First-principles data

Crystal & System & Method & Remark & Result \\
\hline
tetragonal (P42/nmc) HfO2 with Si on 6.25% of the cation sites & clamped to the polar phase's (111) plane at 0% biaxial strain, in its own lowest orientation, one quasi-random Hf30Si2O64 cell & r²SCAN+rVV10 & the tetragonal cell is distorted, and is tetragonal only on average & effective coordination number (ECN) of Si 4.0; average length of bonds to Si 1.671 Å; effective coordination number (ECN) of Hf 6.4; average length of bonds to Hf 2.126 Å; effective coordination number (ECN) of O 3.0; average length of bonds to O 2.069 Å \\
tetragonal (P42/nmc) ZrO2 with Si on 6.25% of the cation sites, the dopants occupying adjacent cation planes in turn, normal to the c axis of the polar phase & Zr30Si2O64 supercell, zero stress & r²SCAN+rVV10 & - & effective coordination number (ECN) of Si 4.0; average length of bonds to Si 1.669 Å; effective coordination number (ECN) of Zr 6.6; average length of bonds to Zr 2.146 Å; effective coordination number (ECN) of O 3.0; average length of bonds to O 2.084 Å \\